Calculated properties

| Compound | Space group | System | Method | Remark | Result |
|---|---|---|---|---|---|
| 4H-silicon carbide | - | substitutional scandium impurity at the silicon site neighboring antisite carbon on the silicon sublattice, 4H polytype, charge 0, spin 1/2, on the hexagonal site of Si and the quasi-cubic site of Si, about Cs symmetry, nucleus: Si with 4 C at 1.84 to 1.88 Å, 1.86 Å from the atom with the most spin, mean of 2 alike | DD-PBE0 on HSE06 geometries | - | spin density integrated over the atom's Voronoi cell 0.011 electrons |
| monoclinic HfO2 | P21/c | Ca on Hf's site next to W on Hf's site, charge +1, spin 1/2, about C1 symmetry, nucleus: Hf with 7 O at 2.05 to 2.26 Å, 3.78 Å from the atom with the most spin | HSE06 | this charge is never the stable one | spin density integrated over the atom's Voronoi cell -0.001 electrons; integrated d spin density inside the atomic PAW sphere -0.001 electrons |